Computed values

Formula & Space group & System & Method & Remark & Result \\
\hline
barium titanium oxide (BaTiO3) & C222_1 & Nb substituting for Ti, site 4a at 0.03 0 0, in the growth that favours it most & r2SCAN with HSE06 band edges & further charges may be stable & defect formation energy at mid-gap -1.26 eV \\
Cr3IrN & Pm-3m & 193Ir Mössbauer parameters & r2SCAN meta-GGA & - & Ir quadrupole splitting 0.79 mm/s; zz component of the Ir electric-field-gradient tensor in its principal axis system 5.13 ×10²¹ V/m²; Ir-site field-gradient asymmetry parameter 0.00 \\
YScGe2O7 & C2 & at 300 K & r2SCAN meta-GGA & - & a-axis κ_ph within one 100 nm crystallite 3.0 W/(m K); b-axis lattice thermal conductivity of a single 100 nm grain 2.1 W/(m K); lattice thermal conductivity κ_L of an individual 100 nm crystallite along the c axis 2.6 W/(m K) \\
RhGeO4 & Cmmm & - & HSE06 hybrid DFT & - & computed E_g 0.76 eV \\